First-principles data

formula; space group; case; functional; remark; result
CuBSeS; I212121; 1/1 superlattice; DFT-r2SCAN; -; "directional harmonic mean hole mass ⟨1/m_h*⟩⁻¹ 0.656 m0; median energy of optical excitations 5.433 eV"
SnPbO2; Pmn21; 2/2 superlattice; DFT (LDA); -; directional harmonic mean hole mass ⟨1/m_h*⟩⁻¹ 1.099 m0
LiAuS; Cmcm; -; DFT-PBEsol; -; directional harmonic mean hole mass ⟨1/m_h*⟩⁻¹ 0.433 m0
K2Au4AsP; I-4; 1/1 superlattice; DFT-PBEsol; -; directional harmonic mean hole mass ⟨1/m_h*⟩⁻¹ 0.175 m0
RbScSeS; Pm; 1/1 superlattice; DFT-PBEsol; doubtful; directional harmonic mean hole mass ⟨1/m_h*⟩⁻¹ 0.453 m0
Mg2SeS; Pmc21; 1/1 superlattice; DFT-r2SCAN; -; directional harmonic mean hole mass ⟨1/m_h*⟩⁻¹ 1.034 m0
LiNaTaNbSe6; Amm2; 2 + 2 superlattice; AM05; -; directional harmonic mean hole mass ⟨1/m_h*⟩⁻¹ 0.819 m0
Mg3ZnS2Te2; Pmm2; -; DFT-HSE06; doubtful; directional harmonic mean hole mass ⟨1/m_h*⟩⁻¹ 0.559 m0